Simulation summary

adsorbate-free W(110) against non-crystalline Si3N4 with 4.3 NH2 and 4.3 NH per square nanometre, initial uptake of Mo(CO)6 after the inhibitor benzotriazole (100 Pa; a layer with a one-molecule gap in each cell wherever it stays), precursor supplied at 10 Pa by transition-state theory on r2SCAN+rVV10 (no better than guessing on published processes) (remark: this method missed its lab check on sticking probabilities; first steps on ideal surfaces, not a film's selectivity; one patch of a glass that a learned potential made; the slab has a lower form; this approach missed its lab check on selectivity; uptake on Si3N4 may be too high; uptake on W(110) may be too high) → log10 of the ratio of the uptake rate on W(110) to that on Si3N4 at 150 °C 13.4, log10 of the ratio of the uptake rate on W(110) to that on Si3N4 at 250 °C 11.6, log10 of the ratio of the uptake rate on W(110) to that on Si3N4 at 350 °C 10.3